Computed values

## Mg$_{2}$Hg$_{2}$ZnS$_{5}$ (No. 8)
HSE06 results
length of lattice vector a: 13.36 Å
b lattice parameter: 4.040 Å
unit-cell parameter c: 9.909 Å

## Pt$_{5}$S$_{3}$Se$_{5}$Te$_{2}$ (No. 156)
r2SCAN+D3(BJ) results
DOS within ~0.4 eV of E$_{F}$: 0.227 states/eV per atom

## HfTa$_{2}$Nb$_{2}$C$_{5}$ (No. 166), tungsten replacing tantalum, 1 in 8
HSE06 results
DOS within ~0.4 eV of E$_{F}$: 0.228 states/eV per atom

## LaPd$_{4}$Al (No. 65), neutral lanthanum vacancy, 36-atom cell, from the pure elements
r2SCAN+SOC results
remark: doubtful: it includes the strain energy of another functional's geometry
defect formation energy: 4.77 eV

## YTeBr (No. 59), two-dimensional (2D) nanosheet, 2 layers
mBEEF results
computed bandgap energy: 1.92 eV

## TiNbMo (P3m1), (11-20) surface, 8.9 Å film
optB88-vdW results
WF: 4.13 eV

## Heusler HfCo$_{2}$Sn, iron replacing cobalt, 1 in 16
PBEsol results
length of lattice vector a: 6.170 Å
average distance from the dopant site to its 8 nearest neighbors: 2.664 Å
ΔV/V (per-atom volumes): -0.092 %

## PdHgRh2O6 (Cmmm), Cl substituting for O (2-fold site), 1 in 18
rMS-RPBEl results
remark: doubtful: it includes the strain energy of another functional's geometry
substitution energy: 1.53 eV